| compound | space group | theory | result |
|---|---|---|---|
| CoFeO3 | R3c, No. 161 | WC | largest local magnetic moment (spin contribution) 3.347 μB |
| NbCuIn2 | P4/mmm, No. 123 | HSE | V/N 18 Å^3/atom |